{"compound": "rhombohedral Hg3ZnS3Te", "space_group": "R3m", "method": "HISS", "mean atomic volume [Å3/atom]": 26.0}
{"compound": "Ag2ZnSiSe4", "space_group": "I-4", "method": "rMS-RPBEl", "mean atomic volume [Å3/atom]": 24.7}